Simulation summary

Crystal & Symmetry & System & Theory & Calculated band gap [eV] \\
\hline
TiW8 & I4/mmm & - & r²SCAN & 0.00 \\
TiCo$_{6}$Si$_{4}$ & No. 187 & under 4 GPa & WC & 0.00 \\